{"formula": "Ni1 W3", "sg": "No. 223", "xc": "r2SCAN meta-GGA", "ΔE_f [eV per atom]": 0.17}